DFT results

At the RPBE//r2SCAN+rVV10 level, the reaction O-H* + SnEt4 → O-SnEt3* + C2H6 (first ligand exchange) on α-cristobalite SiO2(101) at a hydroxyl coverage of 4.9 nm⁻² (one OH per silanol Si) (1.63 nm² cell) (remark: r2SCAN+rVV10 missed its lab check on barriers) shows a barrier height ΔE‡ referenced to the adsorbed reactant state of 1.04 eV, an ETS relative to the separated reactants of 1.56 eV, an activation barrier for the reverse reaction, starting from the adsorbed products of 2.15 eV and an overall Ea (max. rise from any state to a later state, incl. desorption) of 1.56 eV.
According to r2SCAN+rVV10, the etch step I(g) → I (on its neighbour Ge), with the surface's Ge-Ge (the named bond) parted, which frees GeI3 (the first reaction of I• near the Ge-Ge back bond of (*Ge)GeI3) on Ge(111) with a full layer of H, one on each top Ge atom (1.25 nm² cell) (remark: this method missed its lab check on barriers; a barrierless path may exist; a lower path may exist; another bond may react more easily; semilocal DFT tends to lower or remove radicals' barriers) has an intrinsic barrier from the adsorbed state of 0.75 eV and a reverse barrier of 1.32 eV.
At the RPBE//r2SCAN+rVV10 level, the reaction H2Se(g) → SeH* + H* (dissociative adsorption; SeH goes to the In atom and H to the As atom) at two bonded surface atoms (bare In and bare As) on InAs(110) clean surface (1.57 nm² cell) (remark: r2SCAN+rVV10 missed its lab check on barriers) shows a forward reaction barrier from the adsorbed state of 0.72 eV, a transition state energy with respect to the isolated reactants of 0.45 eV and a reverse barrier of 0.95 eV.
At the ωB97M-V//r2SCAN+rVV10 level, the reaction O-H* + TaCl5 → O-TaCl4* + HCl (first ligand exchange) on hydroxylated hexagonal La2O3(0001) at a coverage of 10.0 OH per nm² (1.20 nm² cell) (remark: r2SCAN+rVV10 missed its lab check on barriers; a higher saddle may lie on the way; other bonds change too; the saddle covers only a later part of the step; the saddle may be that of another motion) shows a forward reaction barrier from the adsorbed state of 1.67 eV and an effective energy barrier including the desorption step (largest climb from any state to any later state) of 1.92 eV.
At the RPBE//r2SCAN+rVV10 level, the etch step (*Si)2SiBr2 + Cl(g) → (*Si)SiBr2Cl + *Si• (Cl• breaking the Si-Si back bond; once the site has reacted with 1 Br2) on (2×1)-reconstructed Si(100) carrying one Br on every dimer atom (1.18 nm² cell) (remark: r2SCAN+rVV10 missed its lab check on barriers; includes the strain of a crowded layer; its electronic state is in doubt; one ligand starts as a bridge to another atom; other bonds change too; semilocal DFT tends to lower or remove radicals' barriers) shows an intrinsic barrier from the adsorbed state of 0.61 eV and a reverse barrier of 1.67 eV.
At the HSE06-D3(BJ)//r2SCAN+rVV10 level, the ligand transfer F* + Al(C2H5)3 → C2H5* + AlF(C2H5)2, which hands C2H5 to a top Ga atom (originally bonded to 5 F) on GaF3(01-12) slab at its fivefold-coordinated site (2.01 nm² cell) (remark: r2SCAN+rVV10 missed its lab check on barriers; a lower path may exist) shows an intrinsic barrier from the adsorbed state of 0.55 eV, a TS energy relative to separated reactants of -2.10 eV and a reverse activation barrier relative to the adsorbed products of 0.45 eV.
At the ωB97M-V//r2SCAN+rVV10 level, the reaction OH* + N2H4 → NHNH2* + H2O (surface group's replacement) on hydroxylated anatase TiO2(001) with 4.7×10¹⁴ cm⁻² terminal OH groups (1.28 nm² cell) (remark: not checked against measurements; a barrierless path may exist) shows a forward reaction barrier from the adsorbed state of 0.84 eV, a transition state energy with respect to the isolated reactants of -0.18 eV, an Ea,rev (from adsorbed products) of 0.16 eV and an effective energy barrier including the desorption step (largest climb from any state to any later state) of 1.35 eV.
According to RPBE//r2SCAN+rVV10, the etch step (*NH)2(*O)Si(OH) + H2O(g) → (*NH)2Si(OH)2 + *OH (H2O breaking the Si-O back bond) on a-Si2N2O slab carrying 1.7 NH2, 3.4 OH and 3.4 NH per nm² of surface (at the Si that starts bonded to O at 1.62, O at 1.66, N at 1.70 and N at 1.73 Å, whose 1.66 Å bond breaks, 1.18 nm² cell) (remark: r2SCAN+rVV10 missed its lab check on barriers; a lower path may exist; its edge-sharing tetrahedra may be unusually reactive; one patch of a glass that a learned potential made; one site of one small amorphous model; the surface is metastable, as it has a lower form) has a ΔE‡ relative to the adsorbed reactants of 2.21 eV, a barrier height relative to the separated reactants of 1.94 eV and a reverse barrier of 2.09 eV.
At the RPBE//r2SCAN+rVV10 level, the etch step (*Si)2(*SiF)GeF + HF(g) → (*Si)2GeF2 + *SiHF (HF breaking the Ge-Si dimer bond) on Si0.5Ge0.5(100)-(2×1), with one F on each dimer atom (at a site where one Ge atom starts bonded to F at 1.74, Si at 2.40, Si at 2.41, Si at 2.46 Å, 1.22 nm² cell) (remark: r2SCAN+rVV10 missed its lab check on barriers; one random arrangement of the alloy) shows an intrinsic barrier from the adsorbed state of 1.56 eV.
At the HSE06-D3(BJ)//r2SCAN+rVV10 level, the reaction PH3(g) → PH2* + H* (dissociative adsorption; PH2 goes to the In atom and H to the As atom) at two bonded surface atoms (bare In and bare As) on GaAs(110) clean surface (1.35 nm² cell) (remark: r2SCAN+rVV10 missed its lab check on barriers; the adsorbed state is at another site) shows a forward reaction barrier from the adsorbed state of 1.60 eV.
According to RPBE//r2SCAN+rVV10, the etch step *Ru + *F → RuF(g) (the Ru is an adatom, and takes F from the terrace) on Ru(10-10) with 1.1 F per nm² on its terrace (0.92 nm² cell) (remark: not checked against measurements; its electronic state is in doubt; r2SCAN+rVV10's magnetism here may be an artefact; the saddle may be that of another motion) has an Ea of 0.12 eV and a reverse activation barrier relative to the adsorbed products of -0.04 eV.
At the rev-vdW-DF2//r2SCAN+rVV10 level, the reaction GaCl3(g) → GaCl2* + Cl* (dissociative adsorption; GaCl2 goes to the Sb atom and Cl to the Al atom) at two bonded surface atoms (bare Al and bare Sb) on AlSb(110) clean surface (1.61 nm² cell) (remark: r2SCAN+rVV10 missed its lab check on barriers; the saddle may be that of another motion) shows a forward reaction barrier from the adsorbed state of 0.48 eV and a transition state energy with respect to the isolated reactants of -1.86 eV.
At the PBE0-D3(BJ) on r2SCAN+rVV10 geometries level, the reaction Si-N + H2 → Si-H + H-N of one molecule with one Si-N bond in a-Si4O5N2 (at the bond with the lowest transition state found) (remark: barely checked against measurements; a learned potential made the glass; probably about 0.2 eV too low, to judge by coupled cluster on molecules) shows a reaction barrier measured from the molecule's most stable state beside the bond of 0.90 eV.
At the RPBE//r2SCAN+rVV10 level, the etch step (*As)(*Cl)GaCl2 → the surface without it + GaCl3(g) (GaCl3 leaving; once the site has reacted with 3 Cl2) on clean In0.5Ga0.5As(110) (1.46 nm² cell) (remark: not checked against measurements; no saddle was found; the alloy is an ordered stand-in) shows an Ea of -0.02 eV.
At the rev-vdW-DF2//r2SCAN+rVV10 level, the ligand transfer F* + AlH(CH3)2 → H* + AlF(CH3)2, which hands H to a top Al atom (originally bonded to 6 F) on 6-coordinate surface site on α-AlF3(01-12) (1.92 nm² cell) (remark: r2SCAN+rVV10 missed its lab check on barriers; a higher saddle may lie on the way; a lower path may exist) shows an activation barrier relative to the initial state of 1.02 eV, a TS energy relative to separated reactants of -0.51 eV, a reverse activation barrier relative to the adsorbed products of 2.07 eV and an overall activation barrier including product desorption (maximum energy increase from any state to a subsequent one) of 2.50 eV.
According to ωB97M-V//r2SCAN+rVV10, the ligand transfer F* + BCl3 → Cl* + BFCl2, which hands Cl to a top Al atom (originally bonded to 2 O and 2 F; already with 1 Cl in place of as many F) on fluorinated α-Al2O3(0001), with 10.2 F per nm² (1.37 nm² cell) (remark: r2SCAN+rVV10 missed its lab check on barriers; a lower path may exist; the saddle may be that of another motion; the starting surface has a lower form) has an intrinsic barrier from the adsorbed state of 2.46 eV, a TS energy relative to separated reactants of 1.94 eV, a reverse activation barrier relative to the adsorbed products of 1.67 eV and an overall activation barrier including product desorption (maximum energy increase from any state to a subsequent one) of 2.46 eV.
According to r2SCAN on r2SCAN+rVV10 geometries, the reaction Sn-O + NH3 → Sn-NH2 + H-O of one molecule with one Sn-O bond in amorphous ZnSnO3 (at one 1.96 Å bond picked for a low transition state, with the attacked Sn bonded to 5 O, and the leaving O to 1 Sn and 2 Zn at angles of 110° and 112° to the bond) (remark: barely checked against measurements; a learned potential made the glass; other bonds change too; probably about 0.2 eV too low, to judge by coupled cluster on molecules; the search is unsure in glasses with a metal; the attacked bond doesn't fully break; a higher saddle may lie on the way) has a reaction barrier measured from the molecule's most stable state beside the bond of 0.54 eV.
At the RPBE//r2SCAN+rVV10 level, the etch step (*C)3Si• + C2F6(g) → (*C)3SiF + CF3(CF2)(g) (the dangling bond taking F from C2F6) on (0001) face of 4H-SiC with one hydrogen atom bonded to every surface silicon atom (0.98 nm² cell) (remark: r2SCAN+rVV10 missed its lab check on barriers; on the hexagonally stacked one of this polytype's two terraces; semilocal DFT tends to lower or remove radicals' barriers) shows a ΔE‡ relative to the adsorbed reactants of 0.93 eV, a barrier height relative to the separated reactants of 1.00 eV, an Ea,rev (from adsorbed products) of 2.07 eV and an overall Ea (max. rise from any state to a later one, incl. desorption) of 1.00 eV.
At the rev-vdW-DF2//r2SCAN+rVV10 level, the reaction C2H5* + H* → C2H6(g) (recombinative desorption) at two top atoms that face each other across a trough (Al-C2H5 and As-H) on AlAs (110) surface, otherwise clean (1.36 nm² cell) (remark: r2SCAN+rVV10 missed its lab check on barriers) shows an Ea of 0.92 eV and an Ea,rev (from adsorbed products) of 1.61 eV.
At the r2SCAN+rVV10 level, the etch step (*N)2(*NH)Si(NH2) + HF(g) + H2O(g) → (*N)2SiF(NH2)···*NH2 + H2O(g) (HF adding across the Si-N back bond (to *NH), with H2O as the proton's relay) on β-Si3N4(0001) surface with 6.0 NH2 and 6.0 NH groups per nm² (1.50 nm² cell) (remark: this method missed its lab check on barriers; a lower path may exist) shows an intrinsic barrier from the adsorbed state of 1.31 eV, a TS energy relative to separated reactants of -0.19 eV and an Ea,reverse relative to an intermediate of 0.63 eV.
According to RPBE//r2SCAN+rVV10, the reaction N2H4 → NH2* + NH2* (dissociative adsorption) on bare Cu(110) facet (1.08 nm² cell) (remark: r2SCAN+rVV10 missed its lab check on barriers; a structure isn't fully relaxed) has a forward reaction barrier from the adsorbed state of 0.78 eV, a transition state energy with respect to the isolated reactants of 0.32 eV and a reverse barrier of 2.35 eV.
According to rev-vdW-DF2//r2SCAN+rVV10, the reaction O-H* + O-InMe(dmp)* → (O)2In(dmp)* + CH4 (later ligand exchange; following O-H* + InMe2(dmp) → O-InMe(dmp)* + CH4; the grafted In is bonded to one O and one OH of the surface; dmp = 3-dimethylaminopropyl) on hydroxylated bixbyite In2O3(111), OH_br density = 3.4 nm⁻² (br = bridging) (1.78 nm² cell) (remark: r2SCAN+rVV10 missed its lab check on barriers; a lower path may exist; may be largely strain) has an Ea of 1.51 eV and a barrier for the back reaction out of an intermediate of 0.82 eV.
At the HSE06-D3(BJ)//r2SCAN+rVV10 level, the reaction WCl5 → WCl4* + Cl* (dissociative adsorption) on bare m-HfO2(-111) (1.31 nm² cell) (remark: r2SCAN+rVV10 missed its lab check on barriers) shows a forward reaction barrier from the adsorbed state of 0.32 eV, a transition state energy with respect to the isolated reactants of -3.66 eV and a reverse barrier of 0.56 eV.
At the r2SCAN+rVV10 level, the reaction F* + BF2* → BF3 (ligand's removal by a reducing agent's fragment; following BF3 → BF2* + F*; the grafted B is bonded to two Co of the surface) on bare Co(0001) facet (0.84 nm² cell) (remark: not checked against measurements) shows an Ea of 0.46 eV and an Ea,rev (from adsorbed products) of 0.72 eV.